Compound & Case & Method & Remark & Quadrupole coupling C_Q of ¹⁷O [MHz] & Field-gradient asymmetry η \\
\hline
low-density amorphous structure of InGaZnO$_4$ at 5.53 grams per cubic centimetre & O atom (bonded to 2 In and 1 Ga; 3.61 Å from the defect) at interstitial H (charge -1; as a hydroxyl; nearest metals Ga at 2.2 Å, Zn at 2.4 Å, In at 2.7 Å, Ga at 2.8 Å and Zn at 2.9 Å) & DFT (r2SCAN) & such values missed their lab check; a learned potential made the glass; metals trap two of the electrons, and in HSE06 such forms are almost never as stable as charge +1; includes a lasting rearrangement of the glass & 5.98 & 0.59 \\